First-principles data

Task: estimate the r2SCAN+rVV10 result for a neutral Cu interstitial defect in α-WO₃ (space group No. 129) (supercell of 32 atoms, under oxygen-rich conditions).
Answer: E_f 1.25 eV

Task: estimate the PET-OMAD-S (machine-learned potential) result for a neutral Al vacancy in Zr2Al (space group I4/mcm) (under -0.8% of biaxial strain in the (001) plane, 24-atom cell, Zr-rich).
Answer: E_f 1.17 eV

Task: estimate the r2SCAN+D3(BJ) result for a neutral S vacancy in trigonal In₄Se₃S (space group No. 156) (32-atom supercell, elemental reference states).
Answer: E_f 2.95 eV

Task: estimate the PET-OMat-S (machine-learned potential) result for a neutral Ag-on-Cr antisite in cubic Cr₄InAgSe₈ (space group No. 216) (28-atom supercell, elemental reference states).
Answer: E_f 1.80 eV

Q: What does DFT-r2SCAN give for a neutral Zr vacancy (site 1 of 2) in tetragonal Zr₂GeSiO₈ (space group No. 82) (24-atom supercell, elemental reference states) (remark: doubtful: it includes the strain energy of another functional's geometry)?
A: The E_f is 18.22 eV.

Q: What does PBE+D3(BJ) give for a neutral S vacancy (next to 3 Mo) in hexagonal VMoS₄ (space group No. 187) (24-atom supercell, elemental reference states)?
A: The E_f is 3.28 eV.

Task: estimate the DFT-PBEsol result for a neutral Ti-on-Al antisite (site 1 of 4) in orthorhombic Al₅Ti₃ (space group No. 47) (supercell of 32 atoms, under titanium-rich conditions).
Answer: E_f 0.09 eV

Task: estimate the DFT-PBE result for a neutral Mg-on-Li antisite in LiMgPt4 (space group P-6) (36-atom cell, from the pure elements) (remark: doubtful: it includes the strain energy of another functional's geometry).
Answer: E_f 0.08 eV